First-principles data

Compound	Symmetry	Case	Theory	Remark	Principal ¹¹⁹Sn hyperfine coupling constant of smallest magnitude [MHz]	Intermediate-magnitude principal value of the ¹¹⁹Sn hyperfine tensor [MHz]	Principal ¹¹⁹Sn hyperfine coupling constant of largest magnitude [MHz]
rutile SnO2	-	Co_Sn, charge +1, spin 1, about C2v symmetry, nucleus: Sn with 6 O at 2.06 to 2.09 Å, 3.15 Å from the atom with the most spin, mean of 2 alike	HSE06	the ground state is unsure; the isotropic part lacks core polarization	18.2	19.3	19.6
zinc-blende GaP	F-43m	Sn on P's site, charge 0, spin 1/2, about C1 symmetry, nucleus: Sn with 4 Ga at 2.52 to 2.66 Å, part of the defect and with the most spin	HSE06	the isotropic part lacks core polarization	-398	556	562